First-principles data

MACE-MPA-0 (machine-learned potential) run on FeCoB [Ima2], biaxially strained by +1.5% in the (001) plane, cell otherwise fixed finished: strain energy = 6.845 meV atom⁻¹, average in-plane stress (tensile positive) = 8.076 GPa
PET-OMat-S+D3(BJ) (machine-learned potential) run on CaB6 [Pm-3m], +2.4% biaxial strain in the (110) plane finished: strain energy = 9.557 meV atom⁻¹, average in-plane stress (tensile positive) = 6.171 GPa
r2SCAN meta-GGA run on Mg2In2O5 [P63/mmc], +2% biaxial strain in the (11-20) plane, other dimensions held finished: strain energy = 8.817 meV atom⁻¹, average in-plane stress (tensile positive) = 5.619 GPa
PET-OMat-S+D3(BJ) (machine-learned potential) run on ordered ZrS1.5Se0.5, freestanding sheet, biaxially strained in plane by +1.6% finished: strain energy = 5.940 meV atom⁻¹, mean in-plane 2D stress (positive = tensile) = 1.593 N/m
RPBE run on ordered Ga0.5Al0.5P [P-4m2], +1% (001) biaxial strain finished: strain energy = 1.682 meV atom⁻¹, average in-plane stress (tensile positive) = 1.234 GPa
PET-MAD-S 1.6 (machine-learned potential) run on CdHgZn2S4 [Cm], -2% (100) biaxial strain finished: strain energy = 5.856 meV atom⁻¹, average in-plane stress (tensile positive) = -2.136 GPa
SevenNet-l3i5 (machine-learned potential) run on Na6Cl5Br [Cmmm], -1% (010) biaxial strain finished: strain energy = 0.754 meV atom⁻¹, average in-plane stress (tensile positive) = -0.522 GPa
PET-MAD-S 1.6 (machine-learned potential) run on TaVRe [Imma], -1% strain applied along the [001] axis finished: strain energy = 0.736 meV atom⁻¹, uniaxial stress σ (positive in tension) = -1.499 GPa